crystal & symmetry & system & method & result \\
\hline
Y₄Ni₃Al₁₆ & No. 123 & - & DFT (r2SCAN) & CIELAB lightness 80; CIELAB red-green coordinate a* -1; b* -1; chroma (C*_ab) 2 \\
SrTe₃O₈ & No. 15 & - & DFT (r2SCAN) & average QTAIM charge of Sr 1.68 e; average QTAIM charge of Te 2.77 e; average QTAIM charge of O -1.25 e \\
InAl₂N₃ & No. 36 & - & DFT (r2SCAN) & conduction-band effective mass along b 0.28 m_e; effective electron mass in the c direction 0.28 m_e; m_e* along a 0.29 m_e \\
AuInAs2 & C2/m & - & hybrid DFT (HSE06) & calculated SOC-corrected band gap 0.00 eV \\
Ba2LaCr2TaO8 & P4/mmm & - & r2SCAN+U shifted to the HSE06 gap & long-wavelength limit of the optical refractive index n_∞ 2.23; high-frequency relative permittivity 4.98; n(589 nm) 2.34; Δn(λ → ∞) 0.141; Δn(589 nm) 0.225; threshold energy for direct absorption of 1 per micrometer 3.09 eV \\
Gd2Ni3Si5 & Ibam & - & DFT (r2SCAN) & d ln μ/d ln V of the magnetic moment μ 0.01; bulk modulus B 140 GPa \\
Sr3Cu2Al2 & Pbcm & - & DFT (r2SCAN) & principal EFG component V_zz at the Cu site 6.40 ×10²¹ V/m²; Cu quadrupolar asymmetry parameter η_Q 0.14; Cu quadrupolar coupling constant C_Q (absolute value) 34.0 MHz; highest nuclear quadrupole resonance frequency of copper 17.1 MHz \\
ordered Ta₀.₃Nb₀.₇ & No. 12 & - & DFT (r2SCAN) & tantalum 5d occupation number per atom 3.9; normalized first moment of the occupied Ta 5d projected density of states about E_F -1.66 eV; niobium 4d occupation number per atom 4.3; normalized first moment of the occupied Nb 4d projected density of states about E_F -1.66 eV \\
glaserite-type Rb₃NaRu₂O₈ & - & - & hybrid DFT (HSE06) & largest absolute integrated magnetization in any Ru atomic sphere 0.81 μ_B; largest absolute integrated magnetization in any O atomic sphere 0.18 μ_B \\
MnPd₁₄Sn & No. 123 & 119Sn Mössbauer parameters & DFT (r2SCAN) & Sn Mössbauer isomer shift with respect to CaSnO₃ or SnO₂ 1.42 mm/s; quadrupole splitting (QS) at the Sn site 0.15 mm/s; principal EFG component V_zz at the Sn site -1.87 ×10²¹ V/m²; Sn quadrupolar asymmetry parameter η_Q 0.00 \\
RbCrSe₂ & No. 160 & - & DFT (r2SCAN) & atomic volume 25 Å³ per atom \\
BaSrCaMoO₆ & No. 216 & - & DFT (r2SCAN) & bandgap pressure coefficient α_P 11.9 meV/GPa; calculated derivative of the band gap with respect to ln V -1.50 eV; calculated slope of the minimum direct gap vs. ln(V/V_0) -1.58 eV; bulk modulus B 126 GPa \\